Computed values

Calculations on the Sc_Al–V_Al complex in wurtzite aluminum nitride (N↑ − N↓ equivalent to 2 μB at q = +1 and 3 μB at q = 0, higher-lying local minimum at q = 0) with HISS (remark: the spin is unsure; may be a broken-symmetry spin state; the pair isn't bound at some charges; the carrier changes its orbital on the way; such barriers missed their lab check, and real ones can be far lower) yield a classical capture barrier from the configuration-coordinate curves (hole capture at charge 0) of 0.21 eV and a Marcus capture barrier (hole capture at charge 0) of 0.29 eV.
With r²SCAN, we obtain for Ru_i in 4H-silicon carbide (P6_3mc) (N↑ − N↓ equivalent to 1 μB at q = +1 and 0 μB at q = 0, higher-lying local minimum at q = +1) (remark: one charge is never the lowest (negative U); such barriers missed their lab check, and real ones can be far lower) a classical capture barrier from the configuration-coordinate curves (electron capture at charge +1) of 0.61 eV, a Marcus capture barrier (electron capture at charge +1) of 0.70 eV and a Marcus capture barrier (hole capture at charge 0) of 0.32 eV.